DFT results

According to transition-state theory on optB88-vdW//r2SCAN+rVV10, the reaction [C4H9O3P]H* + MoOCl4 → [C4H9O3P]MoOCl3* + HCl at a full inhibitor layer of butylphosphonic acid (bound by BuPO3H2 → PC4H10O3* + ½ H2; 5.6 per nm²), less one molecule per cell, on bare TiN(100) slab (1.78 nm² supercell, gas pressure 10 Pa) (remark: not checked against measurements; each molecule is taken to wait as the bound ion; the adsorbed precursor is ionized, so this holds only at about one per cell; with estimated vibrations) has a log10(net TOF / s⁻¹) at 250 °C, without competing reactions of -4.5, a log10(net TOF / s⁻¹) at 400 °C, without competing reactions of -1.4 and a log10(net TOF / s⁻¹) at 550 °C, without competing reactions of -1.2. At the HSE06 on r2SCAN geometries level, an O atom (bonded to 1 Ga and 3 Zn; 2.26 Å from the defect) at an O vacancy holding two H (charge +2; as one H on metal and a hydroxyl; the missing O was bonded to 3 In and 1 Zn; nearest metals In at 2.0 Å, In at 2.3 Å, In at 2.4 Å, Zn at 2.4 Å and Zn at 3.0 Å) in amorphous InGaZnO4 (remark: such values missed their lab check; a learned potential made the glass) shows a ¹⁷O quadrupole coupling constant (C_Q) of -2.73 MHz. According to r2SCAN+rVV10, hydroxylated bixbyite In2O3(111), with 3.4 bridging OH per nm², after replacing 3.4 OH per nm² by Cl (1.78 nm² cell) has a Bader charge state (average net charge) of newly added Cl attached to 2 In of -0.66 e and a mean Cl-In bond length for added Cl bonded to 2 In of 2.647 angstrom. According to transition-state theory on PBEsol, a single Mo adatom on Ag-substituted Ru(0001) (Ag in 1/4 of the top layer) (remark: not checked against measurements; the added element's arrangement is assumed) has a single-path hopping rate in the most favorable direction at 25 °C of 1.8e-25 s⁻¹, a single-path hopping rate in the most favorable direction at 100 °C of 5.6e-18 s⁻¹, a single-path hopping rate in the most favorable direction at 250 °C of 1.9e-09 s⁻¹ and a single-path hopping rate in the most favorable direction at 400 °C of 0.00010 s⁻¹. At the ωB97M-V//ωB97X-D3(BJ) level, dissociative electron ionisation of an isolated ZrHF molecule into ZrF⁺, atomic hydrogen and 2 outgoing electrons (remark: not checked against measurements) shows a reaction threshold energy from thermochemistry at 0 K of 9.71 eV. At the r2SCAN ΔSCF on r2SCAN+rVV10 geometries level, a C atom (in C12H33HfN4; bonded to 3 H and C; C-C 1.51 Å) of reacted Hf(NEtMe)4 (turned into C12H33HfN4 (with H from the slab, on O)) on Si(100)-(2×1):H,OH with one of each on every dimer and all OH along the same edge of the row (surface coverage 0.42 nm⁻²) (remark: its lab check passed, but had no case like this; other products may be lower) shows an EB(C 1s) (adsorbate-free surface E_vac = 0, calibrated to one experimental line) of 289.74 eV. According to PBEsol on HSE06 geometries, a complex of silicon substituting for hafnium and the nitrogen interstitial (Si(Hf)–N(i)) in m-HfO2 (charge 0, spin 1/2, about C1 symmetry, nucleus: Hf with 7 O at 2.00 to 2.19 Å, 3.07 Å from the atom with the most spin) (remark: this charge is never the stable one; the isotropic part lacks core polarization) has an A_iso(¹⁷⁷Hf) of 19.2 MHz and an axial part (A∥ − A_iso)/2 of the ¹⁷⁷Hf hyperfine tensor of 2.81 MHz. According to binary-encounter-Bethe (BEB) theory on Hartree-Fock orbitals with an ωB97M-V threshold, gaseous SbH2(iPr) (name: dihydrido(isopropyl)antimony) (remark: not checked against measurements) has a total ionisation cross section σ_ion for 10 eV electrons of 0.320 Å², a total ionisation cross section σ_ion for 12 eV electrons of 0.982 Å², a total ionisation cross section σ_ion for 15 eV electrons of 2.58 Å², a total ionisation cross section σ_ion for 20 eV electrons of 5.75 Å², a total ionisation cross section σ_ion for 30 eV electrons of 10.1 Å² and a total ionisation cross section σ_ion for 50 eV electrons of 13.2 Å². At the rev-vdW-DF2//r2SCAN+rVV10 level, the removal of one surface atom as AlF3(g) on amorphous Al2O3 with 9.9 HF nm⁻² adsorbed on the clean surface (A = 1.11 nm² per surface cell) (remark: not checked against measurements; a rebuilt layer, which a real surface needn't reach; an upper bound; one patch of a glass that a learned potential made; the slab may be too thin) shows a minimum removal energy over the sites sampled, any ligands coming from the surface of 4.08 eV. At the PW6B95-D3(BJ)//ωB97X-D3(BJ) level, the gas-phase ligand exchange Pt(acac)2 + Al(CH3)3 → Pt(acac)(CH3) + Al(acac)(CH3)2 (acac: acetylacetonate) (remark: not checked against measurements) shows a molar reaction enthalpy ΔrH at T = 298 K of -54.3 kJ/mol. According to r2SCAN+rVV10, the reaction O-GaEt2* + NH3 → O-GaEt(NH2)* + C2H6 (co-reactant's ligand exchange; following O-H* + GaEt3 → O-GaEt2* + C2H6; the grafted Ga is bonded to one O and one OH of the surface) on α-cristobalite SiO2(101) terminated by 4.9 non-geminal single silanol groups per nm² (lateral cell area of 1.63 nm²) has a minimum possible magnitude of the imaginary frequency at the saddle point of 953 cm^-1. According to r2SCAN, a free-standing [2-1-10] nanowire (d = 0.75 nm) of TaN (space group P-6m2) (12 atoms/cell, cell formula Ta6N6) (remark: magnetic here, unlike the bulk, perhaps spuriously) has an average change in bond distances from the unrelaxed bulk cut to the optimized geometry of -3.7 % and a maximum transverse internuclear separation d_max in the wire of 6.1 angstrom. At the ωB97M-V//ωB97X-D3(BJ) level, the gas-phase dissociative electron attachment e⁻ + Ga(C5Me5)Me → Ga(C5Me5) + CH3⁻ (remark: not checked against measurements) shows a reaction threshold energy from thermochemistry at 0 K of 0.30 eV. At the scalar-relativistic PBE0 level, a system of two uncharged W atoms in free space (lowest-energy state found, with respect to the isolated atoms) (remark: not checked against measurements; lacks spin-orbit coupling, which matters here) shows an interatomic potential at 1.1 Å of 155.8 eV, an interatomic potential at 1.2 Å of 91.72 eV, an interatomic potential at 1.3 Å of 52.76 eV, an interatomic potential at 1.4 Å of 28.94 eV, an interatomic potential at 1.5 Å of 14.53 eV and an interatomic potential at 1.6 Å of 6.021 eV. According to PBEsol on r2SCAN geometries, an extra Tl atom in amorphous Si3N4 (charge +3, Fermi level at mid-gap, mean over cells' lowest sites) (remark: not checked against measurements; a learned potential made the glass; charge or spin leaves the guest in some cells; the guest binds to a flaw of the glass in some cells) has a solution energy relative to bulk Tl of 4.86 eV and a solution energy referenced to the isolated Tl atom of 2.47 eV. At the r2SCAN level, a Zn atom (neighbours O at 1.94, 2.04, 2.16 and 2.21 Å; H at 1.66 Å; nearest metal Zn at 2.90 Å; 1.66 Å from the defect) at interstitial H (charge -1; as H on metal; nearest metals Zn at 1.7 Å, In at 2.0 Å, Ga at 2.9 Å, Zn at 2.9 Å and Zn at 3.2 Å) in amorphous In-Ga-Zn-O (In:Ga:Zn = 3:1:2) (remark: not checked against measurements; a learned potential made the glass; usually not the lowest form at this charge; without the cell's charged background, about 0.2 eV higher per unit of positive charge; with the core hole its sign may differ) shows an initial-state Zn 1s core-level binding energy shift relative to the Zn average in the defect-free film of 0.51 eV and a defect-induced initial-state shift in the Zn 1s binding energy of the same atom of 0.58 eV.